HSE06 run on Cd2Zn4STe2Se3 in No. 8 finished: unit cell dimension a = 21.85 Å, cell length b = 4.212 Å, lattice constant c = 7.283 Å, crystal density = 5.310 g cm⁻³, average nearest-neighbor distance = 2.498 Å, β (conventional cell) = 109.4 °
r2SCAN+D3(BJ) run on C2H12Ga2N2 in P21/c finished: unit cell dimension a = 4.944 Å, cell length b = 7.105 Å, lattice constant c = 10.72 Å, crystal density = 2.002 g cm⁻³, average nearest-neighbor distance = 1.227 Å, β (conventional cell) = 116.3 °
HSE06+D3 run on Te2Se in R3m, +2.4% biaxial strain in the (0001) plane finished: unit cell dimension a = 4.133 Å, lattice constant c = 19.20 Å, crystal density = 5.863 g cm⁻³, average nearest-neighbor distance = 2.886 Å, d_min(Te–first shell) = 2.833 Å, maximum first-shell bond length around tellurium = 2.994 Å
r2SCAN run on In2TeS in Ima2, +2.4% biaxial strain in the (001) plane finished: unit cell dimension a = 7.015 Å, cell length b = 8.580 Å, lattice constant c = 8.180 Å, crystal density = 5.252 g cm⁻³, average nearest-neighbor distance = 2.808 Å, d_min(In–first shell) = 2.514 Å